First-principles data

[DFT (LDA)] an α-In2Se3-type monolayer of Al2Se2Te (Se-Al-Te-Al-Se from the bottom), in a form with sixfold metals and the middle anion centred (AbCaB), on its own relaxed lattice (remark: not checked against measurements; the gap closes away from the polar form, so it's sensitive to the k-mesh): total energy referenced to the polar state = -130.75 meV per 5-atom cell
[r2SCAN+rVV10] antipolar orthorhombic (Pbca) ZrO2 with La on 6.25% of the cation sites and compensating vacancies on 1.56% of the O sites, clamped to the polar phase's (111) plane at 0% biaxial strain, in its own lowest orientation, one quasi-random Zr30La2O63 cell (remark: not checked against measurements): smallest pseudocubic lattice constant = 5.064 Å, intermediate pseudocubic lattice constant = 5.123 Å, longest edge of the pseudocubic cell = 5.291 Å
[finite-field PBEsol] hydroxylated m-HfO2(-111) with 2.3 terminal and 2.3 bridging OH groups per nm², those unreacted O-H bonds that were held in place (2 per cell) around the step O-H* + TaCl5 → O-TaCl4* + HCl, slab model with a cell area of 1.3 nm² (remark: not checked against measurements; each bond is taken as a local mode): total IR intensity of their stretching modes before the reaction step (electric field normal to the surface) = 20 km/mol
[ωB97M-V/SMD//B3LYP-D4] the aqueous cleavage of the Ga-O bond of Ga(OH)2(H2O)-OSi(OH)3 (a cluster model of a silicate of Ga) by H2O2 (keeping its O-O bond), 3 further explicit waters, etchant at 1 mol/L, a path on which the metal first binds the new group (remark: this method missed its lab check; the metal has fewer neighbors than in many solids, so may react far more easily than its film; the metal may hold too few waters; ωB97M-V's barriers on metals are below measured ones; forms with a further bridge, which can be much lower, were left out): largest free energy barrier at 25 °C measured from the reactants or any preceding minimum = 45.8 kJ/mol, log10 of the Eyring rate constant per bond (s⁻¹) at 25 °C and 1 M etchant = 4.8
[r2SCAN ΔSCF on r2SCAN+rVV10 geometries] adsorbate-free hexagonal La2O3(0001), B atom (in B2H6; bonded to 4 H, and to La of the surface) of reacted B2H6 (rearranged), 0.83 nm⁻² coverage (remark: not checked against measurements; other products may be lower; a little less sure, as it converged slowly): chemical shift ΔEb of the boron 1s binding energy relative to boron bonded to 4 hydrogen atoms and to boron in B2H6 vapour = -3.91 eV, final-state contribution to the B 1s core-level shift relative to B bonded to 4 H and B in gas-phase B2H6 = -1.91 eV
[DFT-r2SCAN] amorphous In-Zn oxide (In:Zn = 1:1), In atom (bonded to 5 O and 1 H; to 5 O without the defect; 2.07 Å from the defect) at an O vacancy holding two H (charge 0; as two H on metals; the missing O was bonded to 3 In and 1 Zn; nearest metals Zn at 1.9 Å, In at 2.1 Å, In at 2.2 Å, In at 2.8 Å and In at 3.0 Å) (remark: not checked against measurements; a learned potential made the glass; with the core hole its sign may differ): ΔEB(In 1s, initial state) with respect to the pristine-film In average = -0.17 eV, ΔEB(In 1s, initial state) with respect to the same site in the defect-free cell = -0.03 eV
[rev-vdW-DF2] rearrangement cyclo[C(CH3)N(CH3)SiHN(CH3)]* → SiHN(C(CH3)(NCH3))(CH3)* on Co (0001) (remark: not checked against measurements): energy of reaction with all species adsorbed separately = -0.01 eV
[LAK on r2SCAN geometries] amorphous In-Ga-Zn-O (In:Ga:Zn = 10:1:1), Ga atom (bonded to 4 O at 1.84 to 1.91 Å), pristine structure from quench run 7 (remark: such values missed their lab check; a learned potential made the glass; the sign means little, as η is near 1): ⁷¹Ga quadrupole coupling C_Q (eQV_zz/h) = -12.9 MHz
[r2SCAN on r2SCAN+rVV10 geometries] bare a-Al2O3 surface, surface Al atom (bonded to 4 O, and to Cl of the adsorbate; 1.0 Å below the adsorbate-free surface's top heavy atom) beside intact adsorbed BCl3, 0.90 nm⁻² coverage (remark: one small patch, and a learned potential made the glass; at best metastable, as a reacted form is lower; a bond of the surface opens): Bader charge on Al in the ground state = 2.48 e, final-state partial charge on Al from Bader analysis, including the charge of the core hole = 2.86 e
[r2SCAN molecular dynamics] monolayer of MoS2, then modified (added Cl: 2.9 per nm²), recoil ejection of Cl from the surface, kick along the outward normal to the Cl atom, which has 2 Cl-Mo bonds to the surface and lies 4.29 Å below the highest atom, 1.40 nm² cell at 0 K, one trajectory after a recoil of 4.789 eV: height gained by the chlorine atom after 10.26 fs = 0.51 Å, height gained by the chlorine atom after 22.49 fs = 1.04 Å, height gained by the chlorine atom after 37.43 fs = 1.56 Å, height gained by the chlorine atom after 55.65 fs = 2.07 Å, height gained by the chlorine atom after 76.33 fs = 2.56 Å, height gained by the chlorine atom after 99.82 fs = 3.05 Å
[HISS] V_O–H complex near the a-La2O3/a-SiO2 interface, 0.3 Å from interface 1 on the amorphous SiO2 side (remark: one site in one model; shallow levels aren't counted; the passivant doesn't stay bonded at the defect; includes a wider rearrangement of the stack; its depth differs with its charge): equilibrium charge state for EF = E_VBM of a-La2O3 = 3 e, stable charge state at the CBM of amorphous La2O3 = -1 e
[r2SCAN+rVV10] bare beta-Ga2O3 (010), band of the antisymmetric C-H stretch of CH3 bonded to N (the higher in wavenumber of 2 such; 2 modes per cell) at the reacting site after the step SiMe3(NMe2) → SiMe3* + NMe2*, slab model with a cell area of 1.4 nm² (remark: such values missed their lab check in r2SCAN+rVV10; the product may have lower forms): harmonic wavenumber of the lowest mode in the band = 3131 cm-1, ω_harm (highest mode of the band) = 3141 cm-1
[DFT-HSE06] Hf0.5Zr0.5O2-on-SiO2 dielectric stack on the (001) surface of silicon, Hf atom (bonded to 1 H at 2.00 Å and 6 O at 2.06 to 2.28 Å; bonded to the added H; 4.8 Å into the amorphous Hf0.5Zr0.5O2 from the SiO2/Hf0.5Zr0.5O2 interface nearest the channel's upper face) at interstitial H (charge -1; 4.4 Å into the amorphous Hf0.5Zr0.5O2 from the SiO2/Hf0.5Zr0.5O2 interface nearest the channel's lower face) in a stack (remark: one small model of the interface; includes a wider rearrangement of the stack): q_Hf (IAO, ground state) = 1.50 e
[r2SCAN+rVV10//rev-vdW-DF2] reaction Ni(tmeda)Cl* → NiCl* + tmeda* on Ni(111), tmeda: tetramethylethylenediamine (remark: the same calculation in rev-vdW-DF2 missed its lab check; only an estimate, as no saddle converged): energy barrier for the surface reaction from the adsorbed initial state = 1.31 eV
[DFT-r2SCAN] tetragonal CuAl2 (copper dialuminide) in I4/mcm, free-standing (110) nanofilm (thickness 4.8 nm), 45 atomic planes thick, aluminum outermost on each side, initially 1.35 Å from the aluminum plane beneath (remark: this method missed its lab check on elements' work functions): electron work function = 4.50 eV
[PBEsol on HSE06 geometries] GaN (gallium(III) nitride), substitutional zinc impurity at the gallium site paired with a substitutional magnesium impurity at the gallium site, charge 0, spin 1, about Cs symmetry, nucleus: Ga with 4 N at 1.91 to 1.96 Å, 3.88 Å from the atom with the most spin, mean of 2 alike (remark: probably depends on the cell's size; not a gapped ground state in this method): ⁶⁹Ga quadrupole coupling constant = -10.7 MHz, ∫(ρ↑ − ρ↓) dV over the atom's Voronoi cell = 0.002 electrons